crystal, symmetry, method, width of the fully spin-polarized energy window below the VBM [eV], opposite-spin conduction band edge above the CBM [eV]
V₃O₇, C2/c, r²SCAN+U, 1.20, 0.32
CsTiS₂O₈, P-1, r²SCAN+U, 2.37, 0.63